Simulation summary

Nb3CuAu2Zn6 [Cmmm], under uniaxial strain of -3.6% in the [010] direction / GGA-PBEsol / lowest optical phonon at the zone centre (negative if imaginary) 43.60 cm⁻¹
TaW2S4 [C2/m], fixed VW2S4 cell / r²SCAN / lowest optical phonon at the zone centre (negative if imaginary) 116.3 cm⁻¹